Simulation summary

Formula, Symmetry, System, Functional, Remark, Result
Ge in place of one Al atom 4.0 Å below the Al-terminated Al3Ti(110) surface, -, -, rev-vdW-DF2, this method missed its lab check on pure metals, Ge_Al defect formation energy with chemical potentials from solid Ge and solid Al -0.22 eV
the gas-phase reaction CoCp(cod) + H2 → CoH(cod) + CpH, -, "cod: 1,5-cyclooctadiene", PBE0-D3(BJ), -, imaginary frequency of the transition state (absolute value) 908 cm^-1; H···H separation in the TS geometry for the bond undergoing cleavage 1.323 Å; Co-C distance of the breaking bond at the TS 2.150 Å; transition-state C-H bond length (bond being formed) 1.399 Å; transition-state Co-H bond length (bond being formed) 1.525 Å
alpha-quartz SiO2, P3221, "interstitial Ge, in the lowest form on its migration path", DFT (r2SCAN), not checked against measurements, "lowest of the three principal elastic dipole components, charge +2, Fermi level pinned to the VBM (positive = lattice dilation) 0.2 eV; second-largest principal value of the elastic dipole tensor P_ij at q = +2 with the Fermi level at the valence band edge (positive sign for expansion) 2.6 eV; maximum eigenvalue of the elastic dipole tensor P_ij for q = +2 and E_F = E_VBM (positive = expansive) 7.5 eV"
gas-phase dissociative ionization e⁻ + HNEt2 → CH3CH2NHCH2 + CH3⁺ + 2 e⁻, -, parent molecule: diethylamine, PBE0-D3(BJ)//ωB97X-D3(BJ), -, thermodynamic threshold energy at 0 K 13.34 eV
4H-silicon carbide, -, "oxygen interstitial defect, N↑ − N↓ equivalent to 1 μB at q = -1 and 0 μB at q = -2, higher-lying local minimum at q = -1", DFT (r2SCAN), one charge is never the lowest (negative U); from an extrapolated curve; such values missed their lab check, "E_rel (q = -1, from the q = -2 geometry) 0.44 eV; HR factor, q = -1, starting at the q = -2 geometry 8.4"
CsCl-type TiRe, -, r²SCAN geometry, PBEsol + Boltzmann transport with a constant relaxation time, the same calculation in r2SCAN missed its lab check on Hall coefficients for a constant mean free path, "normal Hall coefficient at 295 K (low field, negative for n-type conduction) 1.26 ×10⁻¹⁰ m³/C"
polar orthorhombic (Pca21) Hf0.5Zr0.5O2 with Ge on 6.25% of the cation sites, -, "(001) film at -3% biaxial strain, one quasi-random Hf15Zr15Ge2O64 cell, uniform polarization reversal with oxygen crossing the cation planes, through Pbcm", HSE06 on r2SCAN+rVV10 geometries, -, calculated band-gap energy (at the transition state) 5.28 eV
clean Rh(111), -, "reaction C5H5* → C5H4* + H* (ligand's decomposition on a metal; following CpH → C5H5* + H), cell cross-section 0.99 nm² parallel to the surface", RPBE//r2SCAN+rVV10, its electronic state is in doubt; r2SCAN+rVV10's magnetism here may be an artefact, E_a 1.19 eV; reverse activation barrier E_a(rev) 0.45 eV
dissociation of adsorbed CH2C into adsorbed CHC and H on Ru(10-11), -, -, r2SCAN+rVV10//rev-vdW-DF2, the same calculation in rev-vdW-DF2 missed its lab check, activation energy from the adsorbed reactant 0.37 eV
CCF3 on Ir(111), -, -, rev-vdW-DF2, this method missed its lab check, "ΔE_form with CH4, HF and H2 gases as the energy reference 2.75 eV"
SiHCl3 adsorbed on bare anatase TiO2(101), -, "coverage 0.86 per nm², reacted: split into SiHCl2 (on O and Ti) and Cl (on Ti), 1 Si-Cl bond opened", ωB97M-V//r2SCAN+rVV10, not checked against measurements; other products may be lower, "adsorption energy with surface reaction, referenced to the gas-phase molecule (exothermic negative) -1.81 eV"
reaction H2* + O* → OH* + H* on Mo(110) precovered with 8.0 O per nm², -, 1.12 nm² of surface per periodic cell, optB88-vdW//rev-vdW-DF2, "the same calculation in rev-vdW-DF2 missed its lab check on clean surfaces' barriers; the layer rearranges into a higher form than its reference, and a lower one may exist", transition-state energy relative to the separately adsorbed reactants 0.94 eV; activation energy of the reverse reaction from the separately adsorbed products 1.08 eV
the reaction CH3OH* → CH2OH* + H* on Si-terminated tetragonal MoSi2(112), -, -, optB88-vdW//rev-vdW-DF2, the same calculation in rev-vdW-DF2 missed its lab check, "activation energy from the adsorbed reactant 1.77 eV; E_a,app (from the gas-phase reactant) 1.06 eV"
gas-phase reaction V(OEt)4 + NH3 → V(NH2)(OEt)3 + EtOH, -, -, transition-state theory on ωB97M(2)//PBE0-D3(BJ), not checked against measurements; the barrier from the reactants' complex may be much higher, log10 of the rate per molecule in s⁻¹ at a co-reactant partial pressure of 100 Pa and 200 °C -4.8; log10 of the rate per molecule in s⁻¹ at a co-reactant partial pressure of 100 Pa and 300 °C -3.7; log10 of the rate per molecule in s⁻¹ at a co-reactant partial pressure of 100 Pa and 400 °C -2.8
pair of neutral Ag and Tl atoms in vacuum, -, "lowest-energy state found, with respect to the isolated atoms", scalar-relativistic Hartree-Fock, "not checked against measurements; lacks spin-orbit coupling, which matters here", interatomic potential at 2 Å 4.783 eV; interatomic potential at 2.2 Å 1.731 eV; interatomic potential at 2.4 Å 0.366 eV
amorphous Al2O3 with 7.2 OH per nm², -, "reaction O-H* + Zr(NMe2)4 → O-Zr(NMe2)3* + HNMe2 (Zr(NMe2)4 = tetrakis(dimethylamido)zirconium), 1.11 nm² cell, gas at 10 Pa", transition-state theory on ωB97M-V//r2SCAN+rVV10, r2SCAN+rVV10 missed its lab check on sticking probabilities; crowded by its periodic images; includes a surface proton's move; one patch of a glass that a learned potential made; the slab has a lower form, "log10(net TOF / s⁻¹) at 150 °C, without competing reactions 4.2; log10(net TOF / s⁻¹) at 250 °C, without competing reactions 4.1; log10(net TOF / s⁻¹) at 350 °C, without competing reactions 4.1; log10(net TOF / s⁻¹) at 450 °C, without competing reactions 4.1"